Calculations on SrPb₂Te₃ (strontium lead telluride) [P3̄m1] with r²SCAN yield a Debye characteristic temperature from elastic data of 186.4 K. Calculations on K₅AgO₂Te [P4/mmm] with PBEsol yield a Debye characteristic temperature from elastic data of 211.4 K. With r²SCAN, we obtain for SiSn [P6₃mc] a Debye characteristic temperature from elastic data of 337.1 K. With PBEsol, we obtain for the Re-Co compound ReCo₃ [P6₃/mmc] a Debye characteristic temperature from elastic data of 494.3 K. With PBEsol, we obtain for Sb₄N₆O [Pnnm] a Debye characteristic temperature from elastic data of 265.8 K. With PBEsol, we obtain for KIrS₂ (potassium iridium sulfide) [P3̄m1] a Debye characteristic temperature from elastic data of 317.9 K. Calculations on CsLiZnTe₂ (cesium lithium zinc telluride) [I4̄m2] with WC yield a Debye characteristic temperature from elastic data of 181.9 K. With r²SCAN, we obtain for RbMgAs (rubidium magnesium arsenide) [P4/nmm] a Debye characteristic temperature from elastic data of 239.6 K. With MACE-MPA-0 (machine-learned potential), we obtain for the Hf-Ti-Ag compound HfTiAg [P4/mmm] a Debye characteristic temperature from elastic data of 267.3 K. With WC, we obtain for CdTiGa2 [P4/mmm] a Debye characteristic temperature from elastic data of 353.6 K. With PBEsol, we obtain for Ta₅Nb₃N₆ (tantalum niobium nitride) [C2/m] a Debye characteristic temperature from elastic data of 509.9 K. With r²SCAN, we obtain for Ti3Nb3Pt2 [Pmm2] a Debye characteristic temperature from elastic data of 402.6 K.